Ba$_{4}$SSe$_{3}$ in Pmmm / DD-r²SCANH / calculated largest E$_{g}$ near the Fermi energy: 3.568 eV / calculated highest occupied to lowest unoccupied eigenvalue gap: 3.568 eV
PdNi3GeSi in P3m1, (11-20) surface, 5.9 Å film / r²SCAN+rVV10 / WF: 4.9 eV
Mg3Nb6O11 in P-3m1, Y substituting for Mg (6-fold site), 1 in 6 / N12 (remark: doubtful: it includes the strain energy of another functional's geometry) / substitution energy: -0.3 eV
WPt3Ni in C2/c, (010) surface, 13.7 Å film / hybrid DFT (HSE06) / WF: 5.3 eV
Nb$_{10}$Ti in C2/m, Mo$_\text{Nb}$ center (site 1 of 5), 1 out of 30 / SevenNet-0 (machine-learned potential) / substitution energy: -0.6 eV
Zn$_{2}$AuMg in I4/mmm, (100) surface, 6.0 Å thick / vdW-DF2 (remark: doubtful: it includes the strain energy of another functional's geometry) / surface energy: 0.8 J m⁻²
Al$_{4}$PtCa in P2$_{1}$/m, In$_\text{Al}$ center (4-fold site), 1 out of 16 / hybrid DFT (HSE06) (remark: doubtful: it includes the strain energy of another functional's geometry) / substitution energy: 0.7 eV
TaTi$_{2}$ZrGe$_{2}$ in P4mm, Hf$_\text{Ti}$ center, 1 out of 8 / DFT (r2SCAN) / density of states within about 0.4 eV of the Fermi energy: 0.653 states/eV per atom
GaAg$_{2}$BS$_{4}$ in I-4, (100) surface, 13.7 Å thick / DFT (PBEsol) / surface energy: 0.7 J m⁻²
Ca2Pb in Pnma, (100) surface, 11.0 Å film / vdW-DF2 (remark: doubtful: it includes the strain energy of another functional's geometry) / surface energy: 0.5 J m⁻²
Au$_{6}$Pd$_{2}$Cr in C2/m, (010) surface, 4.0 Å thick / PBEsol+DMFT (remark: not the ground state) / max. long-lived d moment (PM state): 4.691 μ_B / maximum equal-time d-shell moment: 4.726 μ_B
Pb$_{2}$KRbI$_{6}$ in R3, Se$_\text{I}$ center (site 1 of 2), 1 out of 18 / vdW-DF-C09 (remark: doubtful: the moment doesn't fit the electron count, so bands are partly filled on this k-mesh) / total spin magnetic moment of the cell: 0.778 μ_B / largest on-site spin moment: 0.404 μ_B
ZnCd$_{4}$Te$_{5}$ in I-4 / r²SCAN+D4 / orientationally averaged effective hole mass (harmonic average): 0.211 m0
Al$_{5}$Cu$_{4}$Rh, (110) slab, approx. thickness: 9 Å, orientation: {310} (parent cubic basis) / DFT (PBEsol) / WF: 4.3 eV
Al$_{5}$Co$_{4}$Ir in P4/mmm, (110) surface, 4.1 Å thick / hybrid DFT (HSE06) (remark: doubtful: it includes the strain energy of another functional's geometry) / surface energy: 2.6 J m⁻²
SrGeTeO6 in P312, (11-20) surface, 7.6 Å film / HSE12s / calculated lowest direct bandgap: 3.775 eV